DFT results

Q: What does DFT (r2SCAN) give for a Ga atom (bonded to 4 O; to 5 O without the defect; 2.34 Å from the defect) at an O vacancy holding one H (charge -1; as H on metal; the missing O was bonded to 2 In and 2 Ga; nearest metals In at 1.8 Å, Ga at 2.0 Å, In at 2.1 Å, Ga at 2.5 Å and Ga at 3.7 Å) in amorphous In-Ga oxide (In:Ga = 1:2) (remark: not checked against measurements; a learned potential made the glass; metals trap two of the electrons, and in HSE06 such forms are almost never as stable as charge +1; without the cell's charged background, about 0.2 eV higher per unit of positive charge; with the core hole its sign may differ)?
A: The initial-state ΔBE(Ga 1s) vs. the Ga mean in the defect-free film is 0.12 eV and the initial-state ΔBE(Ga 1s) vs. the same atom without the defect is -0.05 eV.

Q: What does DFT (r2SCAN) give for a Ga atom (bonded to 5 O; 3.99 Å from the defect) at an O vacancy (charge +2; the missing O was bonded to 1 In and 2 Ga; nearest metals Ga at 2.5 Å, In at 2.7 Å, In at 3.4 Å, Ga at 3.6 Å and Ga at 3.7 Å) in non-crystalline In-Ga oxide of metal composition In:Ga = 1:5 (remark: not checked against measurements; a learned potential made the glass; includes a lasting rearrangement of the glass; without the cell's charged background, about 0.2 eV higher per unit of positive charge; with the core hole its sign may differ)?
A: The initial-state ΔBE(Ga 1s) vs. the Ga mean in the defect-free film is -0.31 eV and the initial-state ΔBE(Ga 1s) vs. the same atom without the defect is -0.33 eV.

Task: estimate the DFT (r2SCAN) result for a Ga atom (bonded to 4 O; 3.36 Å from the defect) at an O vacancy holding one H (charge -1; as H on metal; the missing O was bonded to 2 Ga and 1 Zn; nearest metals Ga at 1.4 Å, Ga at 2.0 Å, Zn at 2.0 Å, Ga at 3.3 Å and Ga at 3.5 Å) in non-crystalline Ga-Zn oxide of metal composition Ga:Zn = 1:1 (remark: not checked against measurements; a learned potential made the glass; metals trap two of the electrons; includes a lasting rearrangement of the glass; without the cell's charged background, about 0.2 eV higher per unit of positive charge; with the core hole its sign may differ).
Answer: initial-state ΔBE(Ga 1s) vs. the Ga mean in the defect-free film -0.16 eV and initial-state ΔBE(Ga 1s) vs. the same atom without the defect 0.12 eV

Task: estimate the DFT (r2SCAN) result for a Ga atom (bonded to 4 O; 3.64 Å from the defect) at an O vacancy holding two H (charge 0; as two H on metals; the missing O was bonded to 3 Ga; nearest metals Ga at 1.8 Å, Ga at 2.1 Å, Ga at 2.2 Å, Zn at 3.4 Å and Ga at 3.5 Å) in amorphous Ga-Zn oxide (Ga:Zn = 2:1) (remark: not checked against measurements; a learned potential made the glass; with the core hole its sign may differ).
Answer: initial-state ΔBE(Ga 1s) vs. the Ga mean in the defect-free film -0.22 eV and initial-state ΔBE(Ga 1s) vs. the same atom without the defect 0.04 eV